When Zr4TiZn (Cmmm) is calculated with r2SCAN, the dNN(Zr–Ti) is 2.96 Å and the dNN(Zr–Zn) is 2.96 Å.
When TiAu₃Zn₂ (P4/mmm, No. 123) is calculated with r2SCAN, the dNN(Au–Zn) is 2.73 Å and the dNN(Ti–Au) is 2.82 Å.
When ZnCrO(PO₄) (C2/c, No. 15) is calculated with r²SCAN+U, the dNN(P–O) is 1.53 Å, the dNN(Zn–O) is 1.82 Å and the dNN(Cr–O) is 1.90 Å.
We ran r²SCAN+rVV10 on Cs₂O₂ (Immm, No. 71) and found that its nearest-neighbour spacing d(O–O) is 1.49 Å and its dNN(Cs–O) is 2.92 Å.
We ran r²SCAN+rVV10 on Cu₂O(SeO₃)₂ (Pba2, No. 32) and found that its dNN(Se–O) is 1.71 Å and its dNN(Cu–O) is 1.81 Å.
We ran r²SCAN+rVV10 on Ba₄PIBr₂ (P2/m, No. 10) and found that its dNN(Ba–P) is 3.14 Å, its dNN(Ba–Br) is 3.27 Å and its dNN(Ba–I) is 3.42 Å.
When Cu₂GeS₃ (P31m, No. 157) is calculated with r2SCAN, the dNN(Ge–S) is 2.20 Å and the dNN(Cu–S) is 2.23 Å.
We ran r2SCAN on La2RhIr3 (R-3m) and found that its nearest-neighbour spacing d(Ir–Ir) is 2.71 Å, its dNN(Rh–Ir) is 2.72 Å and its dNN(La–Ir) is 3.18 Å.